First-principles data

Q: What does PBEsol give for the band of the symmetric Si-Cl stretch of Cl bonded to Si (mixed with the Hf-O stretch of O bonded to Hf and Si; Si-Si stretch of Si bonded to three Cl and Si; the higher in wavenumber of 2 such; one mode per cell) at the reacting site after the step O-H* + Si2Cl6 → O-Si(SiCl3)Cl2* + HCl (SiCl3 = trichlorosilyl) on hydroxylated m-HfO2(-111) with 2.3 terminal and 2.3 bridging OH groups per nm² (1.3 nm² cell) (remark: the product may have lower forms)?
A: The mean length of the stretching bonds is 2.059 Å.

Q: What does r2SCAN+rVV10 give for the band of the Ga-O stretch of OH bonded to Ga (the lower in wavenumber of 2 such; one mode per cell) at the reacting site before the step O-GaMe2* + H2O → O-GaMe(OH)* + CH4 (earlier: GaMe3 binds at O-H and loses Me as CH4) on InGaZnO4 (amorphous, surface OH: 6.9 nm⁻²) (1.2 nm² cell) (remark: one small patch, and a learned potential made the glass)?
A: The mean length of the stretching bonds is 1.821 Å and the Cartesian force constant between the bond's two atoms (along the bond) is 16.8 eV/Å².